Simulation summary

formula & symmetry & case & method & remark & effective mass of electrons [m₀] & measured \\
\hline
NaLiB$_{2}$C$_{2}$ & P$\bar{6}$m2 & uniaxial [0001] strain of +1% & PBEsol & doubtful & 1.11 & - \\
Rb$_{2}$Cu$_{2}$TiS$_{4}$ & P4$_{2}$/mcm & biaxially strained by -0.5% in the (001) plane & r2SCAN & - & 0.90 & - \\
MgCdHg$_{2}$Te$_{4}$ & I$\bar{4}$2m & - & PBEsol & doubtful: the gap is so narrow that the bands may be inverted & 0.03 & - \\
aluminum sulfide & I4$_{1}$md & lattice fixed to that of Al$_{2}$Se$_{3}$ & mBJ+SOC & - & 0.42 & - \\
SiHF3 & P63 & at 8 GPa & LDA & doubtful & 2.70 & - \\
chromium diphosphide & P6$_{3}$/mmc & - & r2SCAN & - & 0.65 & - \\
HfZrS4 & P-3m1 & - & HISS+SOC & - & 0.76 & - \\
In$_{3}$Al$_{3}$As$_{4}$P$_{2}$ & Cm & under 0.5 GPa & PBEsol & - & 0.10 & - \\
CaCo3SiGe3O12 & R-3 & - & PBEsol & doubtful: the gap is so narrow that the bands may be inverted & 3.13 & - \\
Pb$_{6}$Cd$_{4}$Se$_{4}$TeS$_{5}$ & Pm & - & r2SCAN & - & 0.19 & - \\
Mg$_{2}$Cu$_{4}$SiGeS$_{6}$Se$_{2}$ & Cm & under 20 GPa & PBEsol & - & 0.59 & - \\
BaLi2GeSSe3 & P1 & - & HSE06 & - & 0.39 & - \\
CdMnSe$_{2}$ & Cm & - & vdW-DF-cx+U & - & 0.13 & - \\
Cd2Zn4S5Te & P3 & - & PBEsol & - & 0.14 & - \\
CdZn3Se2Te2 & Pmm2 & - & PBEsol & - & 0.07 & - \\
rock-salt barium oxide & - & +1.5% shear deformation between [001] and [110] & HSE06 & doubtful & 0.49 & unstrained BaO (phase not stated): electron mass = 0.86 m_e (500 to 700 K, polaron, Hall mobility) \\
C$_{8}$H$_{8}$BrNSe$_{2}$ & P2$_{1}$ & - & LDA & - & 2.12 & - \\
AlGaP$_{2}$Te$_{4}$Se$_{4}$ & P1 & uniaxial [100] strain of +1% & HSE06 & - & 0.62 & - \\
wurtzite CdSe & P63mc & +4.5% shear strain between [11-20] and [0001] & TPSS & - & 0.08 & unstrained CdSe (wurtzite, P63mc): electron mass = 0.13 m_e (300 K) \\
K7Ag5Sb4O16 & P2 & - & r2SCAN & - & 0.47 & - \\
CaSnTeO$_{6}$ & P312 & +3% [1$\bar{1}$00] uniaxial strain, lateral dimensions fixed & SG4 & - & 0.41 & - \\
C$_{23}$H$_{6}$F$_{10}$O$_{2}$S$_{2}$ & P$\bar{1}$ & under 2 GPa & LDA & - & 4.95 & - \\
YAuO$_{2}$ & P6$_{3}$/mmc & - & AM05 & - & 0.45 & - \\
lithium peroxide & Cmce & - & TASK & doubtful & 1.78 & - \\
NaScS$_{2}$ & P6$_{3}$/mmc & - & PBEsol & - & 0.67 & - \\
lead molybdate & I4$_{1}$/amd & - & r2SCAN+rVV10 & - & 0.89 & - \\
CH$_{4}$N$_{2}$Te & Pnma & - & r2SCAN+D3(BJ)-ATM+SOC & - & 1.13 & - \\
ordered AlP$_{0.5}$As$_{0.5}$ & Pmn2$_{1}$ & uniaxial [010] strain of +2.4% & mBJ & - & 0.35 & - \\
K2NiF4-type dicalcium silicate & - & under 16 GPa & LDA & - & 0.55 & - \\
chalcopyrite magnesium silicon nitride & I$\bar{4}$2d & biaxially strained by -1.2% in the (001) plane & LAK & - & 0.43 & - \\
CH4 & I-43m & at 0.5 GPa & LDA & - & 0.63 & - \\
TaVO5 & Pmc21 & +1.5% biaxial strain in the (001) plane & LDA & - & 1.53 & - \\